DFT results

Task: estimate the PBEsol ΔSCF on r2SCAN+rVV10 geometries result for an F atom (bonded to C; F-C 1.33 Å; one of 3 alike) of intact adsorbed hexafluoroacetylacetone (enol) on clean amorphous InGaZnO$_4$ (surface coverage 0.86 nm⁻²) (remark: its lab check passed, but had no case like this; one small patch, and a learned potential made the glass; at best metastable, as a reacted form is lower; a bond of the surface opens).
Answer: F 1s binding energy (referenced to the vacuum level of the adsorbate-free surface, calibrated to one measured line) 694.03 eV

Q: What does RPBE//r2SCAN+rVV10 give for the reaction AsH3(g) → AsH2* + H* (dissociative adsorption) at two neighbouring rebonded atoms at a step's foot (bare Si and bare Si) on clean Si(001)-(2×1) surface with rebonded SB step edges (slab model with a 4.73 nm² lateral cell) (remark: r2SCAN+rVV10 missed its lab check on barriers; the steps were kept buckled, though a level form with spins is lower in some methods)?
A: The activation energy with respect to the adsorbed reactant is 0.18 eV and the TS energy vs. separated reactants is 0.10 eV.

Task: estimate the r2SCAN+rVV10 result for MoCl5 adsorbed on a full inhibitor layer of 1-octanethiol (bound by OctSH → C8H17S* + ½ H2; 5.9 per nm²) on bare Mo(110) (1.54 nm² cell) (remark: the adsorbed precursor is ionized, so this holds only at about one per cell).
Answer: shortest distance from the molecule's Mo to an inhibitor's H 2.84 Å, Δz of the precursor's Mo from the undisturbed layer's top heavy atom, positive above it 3.1 Å and Bader charge of the adsorbate -0.50 e

Task: estimate the HISS result for a-InGaZnO (In:Ga:Zn = 3:1:2) with one O atom replaced by F (O site with original O–In bond lengths of 2.10, 2.18, 2.21 and 2.27 Å, E$_F$ at the CBM, referenced to ½F$_2$ and ½O$_2$) (remark: a learned potential made the glass; not checked against measurements; one site in one model; includes a lasting rearrangement of the glass).
Answer: energy of formation for charge state -1 1.63 eV

Q: What does optB88-vdW//rev-vdW-DF2 give for the reaction Ru(PhEt)* + O* → Ru(cyclo[C(CHCH3)CHCHCHCHCH])* + OH* on Ru(10-11) (PhEt: ethylbenzene) (remark: the same calculation in rev-vdW-DF2 missed its lab check; the barrier may be too low, as DFT didn't follow the whole path)?
A: The E$_{act}$ vs. separately adsorbed reactants is 1.23 eV.

Q: What does PBEsol ΔSCF on r2SCAN+rVV10 geometries give for a surface Ir atom (bonded to 9 Ir, and to Xe of the adsorbate; level with the adsorbate-free surface's top heavy atom) beside reacted XeF2 (split into Xe (on Ir) and 2 × F (on Ir)) on bare Ir(111) (coverage 0.98 per nm²) (remark: its lab check passed, but had no case like this; other products may be lower)?
A: The Ir 4f7/2 binding energy (referenced to the Fermi level, calibrated to one measured line) is 60.38 eV and the Ir 4f7/2 CLS relative to the substrate component is -0.42 eV.

Q: What does HSE06 on r2SCAN+rVV10 geometries give for the 180° domain wall on (10-10) in wurtzite CuBr (the zigzag inversion boundary IDB*) (remark: not checked against measurements; small changes of the gap are unreliable)?
A: The theoretical VBM–CBM gap (of a single domain, on the supercell's k-mesh) is 2.19 eV, the theoretical VBM–CBM gap (with the walls, on the supercell's k-mesh) is 2.14 eV, the VBM position relative to the single-domain VBM is -0.06 eV and the E$_c$ − E$_c$(single domain) is -0.11 eV.

Task: estimate the r2SCAN+rVV10 result for the reaction Si-H* + RuO4 → Si-(RuO4·H)* on β-Si$_3$N$_4$(0001) surface terminated with 6.0 Si-H and 6.0 NH groups per nm² (1.50 nm² of surface per supercell).
Answer: q$_B$(reacting Si, TS) from Bader charge analysis 3.08 e and q$_B$(reacting H, TS) from Bader charge analysis -0.40 e

Task: estimate the HSE06+rVV10 on r2SCAN+rVV10 geometries result for single Rh adatom on a free-standing pristine 1T-PtSe$_2$ monolayer (adsorption site, 48-atom periodic sheet).
Answer: highest occupied eigenvalue aligned to the electrostatic vacuum potential on the atom's side -5.01 eV and lowest unoccupied level relative to vacuum on the atom side -4.31 eV

Q: What does RPBE//rev-vdW-DF2 give for the reaction Rh(cod)(Cp)* → Rh(cyclo[CCHCHCHCH])(cod)* + H* on Rh(111) precovered with 10.2 H per nm² (1.57 nm² cell, cod: 1,5-cyclooctadiene) (remark: the barrier may be too high, as the path starts above the reactants' lowest state; the reactant is unbound in this method, so this means little)?
A: The intrinsic activation energy of the surface step, from the adsorbed reactant is 0.51 eV.

Q: What does GGA-PBEsol give for zinc- and hafnium-codoped wurtzite AlN, with 8.33% and 8.33% of cation sites occupied, respectively ((0001) growth plane, +1% biaxial strain, one quasi-random Al$_{40}$Zn$_4$Hf$_4$N$_{48}$ simulation cell, free of domain walls) (remark: the same calculation in r2SCAN+rVV10 missed its lab check)?
A: The d33,f (clamped film, out-of-plane) is 7.72 pm/V.

Q: What does r2SCAN+rVV10 give for one Cs atom on free-standing monolayer h-BN with a four-atom hole (one N and its three neighbours) whose 6 rim atoms are replaced by O (where it lands, in a periodic sheet of 68 atoms)?
A: The highest occupied eigenvalue aligned to the electrostatic vacuum potential on the atom's side is -2.14 eV and the lowest unoccupied level relative to vacuum on the atom side is -1.71 eV.